DFT results

Within rev-vdW-DF2, the band of the symmetric C-H stretch of CH3 bonded to Al (the higher in wavenumber of 2 such; one mode per cell) at the reacting site before the step AlMe2* → AlMe* + Me* (earlier: AlMe3 monomer dissociates at its bond to Me) on bare amorphous-InGaZnO4 surface (cell area 1.2 nm²) (remark: one small patch, and a learned potential made the glass) is found to have a ⟨d⟩ of the stretching bonds of 1.105 Å.
Within DFT (PBEsol), the band of the symmetric N-H stretch of hydrogen-bonded NH2 bonded to Ru and Si (one mode per cell) at the reacting site after the step Ru(dmbd)(CO)3 → Ru(dmbd)(CO)2* + CO (dmbd = 2,3-dimethylbutadiene) on β-Si3N4(0001) with 6.0 NH2/nm² and 6.0 NH/nm² (cell area 1.5 nm²) (remark: the product may have lower forms) is found to have a ⟨d⟩ of the stretching bonds of 1.037 Å.
The band of the Si-B stretch of BH bonded to B and Si (mixed with the motion of the slab's own bonds; one mode per cell) at the reacting site after the step Si-H* + B2H6 → Si-B2H5* + H2 on Si(100)-(2×1)-H phase with all dimers doubly occupied as H–Si–Si–H (cell area 1.2 nm²) was studied in rev-vdW-DF2 (remark: the product may have lower forms), where its ⟨d⟩ of the stretching bonds equals 2.021 Å.
The band of the symmetric C-H stretch of CH3 bonded to In (one mode per cell) at the reacting site after the step InMe3 → InMe2* + Me* on Mo(110) (clean) (cell area 1.1 nm²) was studied in r²SCAN+rVV10 (remark: the product may have lower forms), where its ⟨d⟩ of the stretching bonds equals 1.091 Å and its bond-projected interatomic force constant in Cartesian coordinates equals 30.9 eV/Å².
The band of the Al-O stretch of O bonded to Al, C and Ru (one mode per cell) at the reacting site after the step AlMe2(OiPr) → AlMe(OiPr)* + Me* on Ru(0001) (clean) (cell area 1.0 nm²) was studied in r²SCAN+rVV10 (remark: the product may have lower forms), where its ⟨d⟩ of the stretching bonds equals 1.803 Å, its bond-projected interatomic force constant in Cartesian coordinates equals 11.6 eV/Å² and its proportion of the band due to the named motion equals 48 %.
The band of the C-H stretch of CH bonded to two O (one mode per cell) at the reacting site after the step O-HfCl3* + HCOOH → O-HfCl2(O2CH)* + HCl (earlier: HfCl4 binds at O-H and loses Cl as HCl) on SiO2(101) (α-cristobalite, 4.9 single silanols/nm²) (cell area 1.6 nm²) was studied in rev-vdW-DF2 (remark: the product may have lower forms), where its ⟨d⟩ of the stretching bonds equals 1.106 Å.
Within rev-vdW-DF2, the band of the C-H stretch of CH3 bonded to Si (2 modes per cell) at the reacting site after the step SiMe3Cl → SiMe3* + Cl* on clean TiN(100) (cell area 1.2 nm²) (remark: the product may have lower forms) is found to have a ⟨d⟩ of the stretching bonds of 1.106 Å.
The band of the Ir-H stretch of IrH bonded to 9 Ir and Si (one mode per cell) at the reacting site before the step SiH2Cl* → SiH2* + Cl* (earlier: SiH2Cl2 dissociates at its bond to Cl) on bare Ir(111) (1.0 nm² cell) was studied in rev-vdW-DF2 (remark: one H had left the Si atom beforehand, which the equation doesn't show), where its ⟨d⟩ of the stretching bonds equals 1.612 Å.
The band of the antisymmetric N-C stretch of CH3 bonded to N (mixed with the rock of CH3 bonded to N; the higher in wavenumber of 2 such; one mode per cell) at the reacting site after the step SiMe3(NMe2) → SiMe3* + NMe2* on bare Rh(111) (1.0 nm² cell) was studied in r²SCAN+rVV10 (remark: the product may have lower forms), where its ⟨d⟩ of the stretching bonds equals 1.466 Å, its bond-projected interatomic force constant in Cartesian coordinates equals 17.8 eV/Å² and its proportion of the band due to the named motion equals 56 %.
The band of the Hf-O stretch of OH bonded to two Hf (mixed with the antisymmetric W-F stretch of F bonded to Hf and W; antisymmetric Hf-O stretch of O bonded to three Hf and W; the lower in wavenumber of 2 such; one mode per cell) at the reacting site after the step O-H* + WF6 → O-WF5* + HF on (-111) facet of monoclinic HfO2 hydroxylated to 2.3 terminal and 2.3 bridging OH sites per nm² (cell area 1.3 nm²) was studied in DFT (PBEsol) (remark: other bonds also changed, which the equation doesn't show; the product may have lower forms), where its ⟨d⟩ of the stretching bonds equals 2.139 Å.
Within DFT (PBEsol), the band of the Mo-Cl stretch of Cl bonded to Mo (one mode per cell) at the reacting site before the step MoO2Cl* → MoO2* + Cl* (earlier: MoO2Cl2 dissociates at its bond to Cl) on clean germanium (100) surface with p(2×2) dimer buckling (cell area 1.3 nm²) is found to have a ⟨d⟩ of the stretching bonds of 2.254 Å.
Within rev-vdW-DF2, the band of the symmetric Mo-O stretch of O bonded to In and Mo (one mode per cell) at the reacting site after the step MoO2Cl2 → MoO2Cl* + Cl* on clean InAs(110) (cell area 1.6 nm²) (remark: the product may have lower forms) is found to have a ⟨d⟩ of the stretching bonds of 1.733 Å.
Within DFT (PBEsol), the band of the Al-N stretch of NH2 bonded to Al (2 modes per cell) at the reacting site before the step N-H* + SiMe3(NMe2) → N-SiMe3* + HNMe2 on NH2/H-terminated AlN(10-10) (one NH2 on each surface Al, one H on each surface N) (cell area 0.9 nm²) is found to have a ⟨d⟩ of the stretching bonds of 1.843 Å.
Within DFT (PBEsol), the band of the antisymmetric Si-C stretch of CH3 bonded to Si (mixed with the rock of CH3 bonded to Si; the higher in wavenumber of 2 such; 2 modes per cell) at the reacting site after the step SiMe3(NMe2) → SiMe3* + NMe2* on clean GaN(10-10) (cell area 1.0 nm²) (remark: the product may have lower forms) is found to have a ⟨d⟩ of the stretching bonds of 1.872 Å.
Within r²SCAN+rVV10, the band of the Hf-Cl stretch of Cl bonded to Hf (mixed with the antisymmetric Zr-O stretch of O bonded to Hf and two Zr; one mode per cell) at the reacting site after the step O-H* + HfCl4 → O-HfCl3* + HCl on hydroxyl-covered monoclinic ZrO2(-111) with 4.5 bridged OH groups per nm² (cell area 1.3 nm²) (remark: the product may have lower forms) is found to have a ⟨d⟩ of the stretching bonds of 2.378 Å and a bond-projected interatomic force constant in Cartesian coordinates of 10.7 eV/Å².
The band of the Mo-O stretch of O bonded to three Mg and Mo (mixed with the symmetric Mg-O stretch of O bonded to three Mg and Mo; skeletal bend at Mg bonded to six O; one mode per cell) at the reacting site after the step O-H* + MoO2Cl2 → O-MoO2Cl* + HCl on hydroxylated MgO(111), with 13.1 bridging OH per nm² (0.9 nm² cell) was studied in r²SCAN+rVV10 (remark: the product may have lower forms), where its ⟨d⟩ of the stretching bonds equals 1.851 Å, its bond-projected interatomic force constant in Cartesian coordinates equals 22.1 eV/Å² and its proportion of the band due to the named motion equals 40 %.